We ran DFT (r2SCAN) on monoclinic Na2Cm(CO3)(PO4) (P21/m, #11) and found that its volume is 14.1 A^3/atom.
We ran r²SCAN+U+rVV10 on monoclinic CeCl6Mn (C2/m, #12) and found that its net magnetization is 0.62 μB/atom.
When orthorhombic CrO5TiY (Pbam, #55) is calculated with r²SCAN+U, the ⟨V_Bader⟩(Y) is 12.4 Å³, the ⟨V_Bader⟩(Cr) is 7.4 Å³, the ⟨V_Bader⟩(Ti) is 7.5 Å³ and the ⟨V_Bader⟩(O) is 12.7 Å³.
We ran r²SCAN+U on triclinic F19Mn12O5 (P1, #1) and found that its 3d-projected local density of states at the Fermi level per eV per manganese atom is 0.20, its 2p-projected local density of states at the Fermi level per eV per oxygen atom is 0.26 and its 2p-projected local density of states at the Fermi level per eV per fluorine atom is 0.036.
We ran DFT (r2SCAN) on hexagonal CoGe2In3Y3 (P-62m, #189) and found that its K_0 is 81 GPa.
When rhombohedral AlMn3Y2 (R-3m, #166) is calculated with DFT (r2SCAN) (remark: metallic, and in good metals electrons carry most of the heat), the B/G ratio is 1.30, the compressional wave velocity is 5.07 km s⁻¹, the transverse speed of sound is 3.12 km s⁻¹, the average sound velocity is 3.45 km s⁻¹, the Θ_D is 376 K and the minimum lattice thermal conductivity is 0.85 W/m-K.
When cubic CoPtTiZn (F-43m, #216) is calculated with DFT (r2SCAN), the ⟨V_Bader⟩(Ti) is 9.2 Å³, the ⟨V_Bader⟩(Co) is 13.2 Å³, the ⟨V_Bader⟩(Pt) is 21.2 Å³ and the ⟨V_Bader⟩(Zn) is 11.4 Å³.
When monoclinic CoF7La (P21/c, #14) is calculated with r²SCAN+U, the net magnetization is 0.00 μB/atom.
When orthorhombic AuCo2Zr6 (Immm, #71) is calculated with DFT (r2SCAN), the electronic density of states N(E_F) with SO coupling is 0.86 per eV per atom.
When trigonal C3N3P2Zr8 (P-3m1, #164) is calculated with DFT (r2SCAN), the second-order elastic constant C11 is 378 GPa, the second-order elastic constant C12 is 113 GPa, the second-order elastic constant C13 is 131 GPa, the second-order elastic constant C33 is 397 GPa, the second-order elastic constant C44 is 162 GPa and the second-order elastic constant C14 is 1.4 GPa.
When monoclinic Ba2O17P6 (P21, #4) is calculated with DFT (r2SCAN), the second-order elastic constant C11 is 83.7 GPa, the second-order elastic constant C12 is 22.3 GPa, the second-order elastic constant C13 is 15.3 GPa, the second-order elastic constant C22 is 61.4 GPa, the second-order elastic constant C23 is 7.5 GPa and the second-order elastic constant C33 is 71.2 GPa.
When BaLa3Ru (Pmmm) is calculated with DFT (r2SCAN), the hyperbolic bandwidth is 0.00 eV and the ⟨ε_2^inter⟩ (800–2500 nm) is 32.